Calculated properties

Q: What does PBEsol+D3 give for In (I4/mmm) (+2% uniaxial strain along [001])?
A: The density of electronic states g(E) within roughly 0.2 eV on either side of the Fermi level is 0.398 states/eV per atom and the average Fermi velocity is 16.33 10⁵ m/s.

Q: What does vdW-DF-C09 give for Ba2SrZr3O9 (Cmm2, #35) (remark: doubtful)?
A: The ΔEf is -3.64 eV per atom.